Calculated properties

r2SCAN run on Zn at the bcc Mo Σ9 (221)[1-10] symmetric tilt GB, most stable interstitial site, one solute atom per 0.89 nm² (remark: this method missed its lab check) finished: segregation energy from a substitutional site in bulk Mo (negative if bound) = -0.55 eV